Computed values

Q: What does MS-PBEl give for the (110) surface of Sc2PtPd in Fm-3m (6.9 Å film) (remark: doubtful: it includes the strain energy of another functional's geometry)?
A: The surface energy is 1.29 J/m².

Task: estimate the r2SCAN+D3(BJ) result for C2 Ge1 Hf4 Si1 in P-6m2.
Answer: density of states within about 0.2 eV of the Fermi level 0.319 states/eV per atom

Q: What does DFT (PBEsol) give for Br4 Fe1 Li2 in Cmmm?
A: The largest spin moment on one atom is 3.499 μB.

Task: estimate the HSE06 hybrid DFT result for a (11-20) slab of Br6 Hg2 Na1 Rb1 in R-3 (film thickness 14.2 Å) (remark: doubtful: the cells may differ in a second way, such as a distortion that only some of them made, so their differences needn't come from the stated change).
Answer: electron affinity 3.99 eV

Q: What does rev-vdW-DF2 give for the neutral Va_La defect in Ge1 K1 La1 Se4 in P21 (28-atom cell, chemical potentials of the pure elements) (remark: doubtful: it includes the strain energy of another functional's geometry)?
A: The formation energy is 7.52 eV.

Task: estimate the r2SCAN meta-GGA result for a vanadium substitutional on Ga in 3R-copper gallium oxide (x_V = 25%).
Answer: lattice constant a 2.998 Å, lattice constant c 17.12 Å, mean distance from the doped site to its 6 nearest neighbours 2.024 Å and change in volume per atom 1.215 %

Q: What does mTASK give for the Tc_Re defect in Ba2 Li1 N4 Re1 in P21/m (1-in-4 replacement)?
A: The calculated widest gap near the Fermi level is 2.964 eV and the calculated gap between filled and empty levels is 2.964 eV.

Q: What does HSE06 hybrid DFT give for the neutral Va_Pb defect (site 2 of 3) in Pb3 Se3 Sn1 Te1 in P4mm (supercell of 32 atoms)?
A: The calculated widest gap near the Fermi level is 0.210 eV and the calculated gap between filled and empty levels is 0.000 eV.

Q: What does HLE16 give for a nanosheet of Br4 Mn1 Pb1 in P2/m (3-layer slab)?
A: The electron affinity is 5.36 eV.

Q: What does SevenNet-l3i5 (machine-learned potential) give for the neutral O_i defect in Hf1 N1 Zr2 in Immm (36-atom cell, chemical potentials of the pure elements)?
A: The formation energy is -4.45 eV.

Q: What does rev-vdW-DF2 give for ThSi2-type YSi2 in I41/amd?
A: The density of states within about 0.4 eV of the Fermi level is 0.457 states/eV per atom.

Task: estimate the HSE03 result for a (100) slab of Ir1 La1 Mg1 Si2 in I-4m2 (film thickness 8.2 Å).
Answer: density of states within about 0.2 eV of the Fermi level 0.552 states/eV per atom

Task: estimate the r2SCAN meta-GGA result for a neutral Rb vacancy (site 3 of 3) in FrRb3Te2 in P-4m2 (24-atom cell).
Answer: mean outward shift of the defect site's first shell of neighbours 0.132 Å and largest shift of a host atom 0.203 Å

Q: What does GW (G₀W₀@r2SCAN) give for Y substituting for Mg in geikielite (MgTiO3) in R-3 (1 in 8)?
A: The calculated widest gap near the Fermi level is 4.326 eV and the calculated gap between filled and empty levels is 1.163 eV.
Experiment gives undoped MgTiO3 (R-3) a band gap of 3.7 eV (298 K).

Q: What does r2SCAN meta-GGA give for a (101) slab of Ag4 Pd1 Zn5 in P4/mmm (film thickness 9.1 Å)?
A: The calculated band gap is 0.00 eV.

Q: What does r2SCAN+rVV10 give for Cr4 K1 O8 in I4/m?
A: The density of states within about 0.4 eV of the Fermi level is 0.288 states/eV per atom, the spin polarisation near the Fermi level is 100 % and the largest spin moment on one atom is 2.068 μB.